{"compound": "aqueous [Al(OH)4]⁻", "system": "tetrahedral, singlet", "method": "B3LYP-D4/C-PCM with no outer waters", "maximum harmonic vibrational wavenumber [1/cm]": 3846}
{"compound": "first transition state in the aqueous cleavage of the Si-N bond of SiF2-NH in the ring SiF2NH(SiH2NH)2 (a cluster model of silicon nitride) by HF", "system": "3 further explicit waters, etchant at 1 mol/L, associative path; at this point: Si-F forms and H transfer", "method": "B3LYP-D4/C-PCM", "silicon–nitrogen separation along the bond to the leaving group [Å]": 1.717, "magnitude of the imaginary vibrational frequency [1/cm]": 147, "forming Si–F bond distance [Å]": 2.512, "angle between the forming bond and the leaving-group bond [deg]": 75}
{"compound": "the reaction AlCl* + H* → Al* + HCl* on Al/Sc-terminated Al3Sc(111)", "method": "rev-vdW-DF2", "remark": "this method puts whole depositions too far uphill", "ΔE_rxn (species adsorbed separately) [eV]": 1.73}
{"compound": "InGaZnO4 (amorphous, 6.9 surface OH per nm²)", "system": "Br atom (bonded to Ga of the surface; accepting an H bond from O) of reacted HBr (split into Br (on Ga) and H (on O)), θ = 0.86 nm⁻²", "method": "r²SCAN+rVV10", "remark": "one small patch, and a learned potential made the glass; the surface is metastable, as it has a lower form; other products may be lower", "Br–Ga bond length to the surface [Å]": 2.35, "acceptor···H separation in the H bond accepted from O–H [Å]": 2.47, "height h above the top non-H atom of the adsorbate-free slab [Å]": 1.2}
{"compound": "a-SiO2 with an OH site density of 4.1 sites/nm²", "system": "reaction O-[C3H9Si]* + Ru(acac)3 → O-Ru(acac)2* + [C3H9Si]acac (Ru(acac)3 = tris(acetylacetonato)ruthenium) at a full inhibitor layer of (dimethylamino)trimethylsilane (bound by SiMe3(NMe2) + H* → SiC3H9* + C2H7N; 2.8 per nm²), A = 1.45 nm² per cell", "method": "HSE06-D3(BJ)//r²SCAN+rVV10", "remark": "not checked against measurements; from a constrained structure, not a true saddle; one patch of a glass that a learned potential made; the slab has a lower form", "ETS − E(separated reactants) [eV]": 3.54}
{"compound": "O vacancy near the amorphous SiO2/amorphous InGaZnO4 interface (model 2)", "system": "0.5 Å into the amorphous InGaZnO4 from interface 2, total charge 0, reaction: among the atoms of the O vacancy + H2, a step that breaks In-Si, Zn-O and H-H and forms In-O, In-O, In-O, In-H, Zn-O, Zn-O and Si-H", "method": "r2SCAN", "remark": "one path at one site in one model; not checked against measurements", "ΔE_rxn [eV]": -1.00}
{"compound": "the gas-phase dissociative electron attachment e⁻ + WSF4 → WF4⁻ + S", "method": "ωB97M-V//ωB97X-D3(BJ)", "remark": "not checked against measurements", "0 K thermochemical limit for the reaction [eV]": 2.59}
{"compound": "the Σ5 (430)/(100)[001] asymmetric tilt grain boundary in fluorite NiSi2", "method": "r2SCAN", "nearest-neighbour Ni–Ni spacing (minimum) [Å]": 2.51, "minimum Ni-Si internuclear distance [Å]": 2.24, "nearest-neighbour Si–Si spacing (minimum) [Å]": 2.38}
{"compound": "GeH4 + HI → GeH3I + H2 (gas-phase protonolysis)", "method": "r²SCAN-D4//ωB97X-D3(BJ)", "remark": "the same calculation in ωB97M-V missed its lab check on activation energies", "activation enthalpy at 298 K relative to the separated reactants on the singlet surface [kJ mol⁻¹]": 147.8}
{"compound": "rutile GeO2", "space_group": "P42/mnm", "system": "vacancy of Ge next to a vacancy of O, charge -2", "method": "r2SCAN", "remark": "such values missed their lab check", "initial-state Ge 2p core-level shift ΔEB with respect to the perfect crystal for the atom at 3.8 Å from the defect centre [eV]": -0.92, "initial-state Ge 2p core-level shift ΔEB with respect to the perfect crystal for the atom at 4.2 Å from the defect centre [eV]": -0.97}
{"compound": "hydroxylated m-ZrO2(-111) surface (4.5 bridging OH/nm²)", "system": "reaction BuPO3H2 → O2P(OH)Bu* + H* (by O-H scission; BuPO3H2 = butylphosphonic acid), A = 1.33 nm² per cell", "method": "HSE06-D3(BJ)//r²SCAN+rVV10", "remark": "not checked against measurements; the product is barely a minimum", "ΔE_rxn (separated reactants → adsorbed products) [eV]": -2.71}
{"compound": "wz-BeO with a cation-site Zn concentration of 41.7%", "system": "cell and ions relaxed to zero stress, single Be28Zn20O48 SQS cell", "method": "r2SCAN", "remark": "not checked against measurements", "a lattice parameter [Å]": 2.920, "lattice constant c [Å]": 4.728}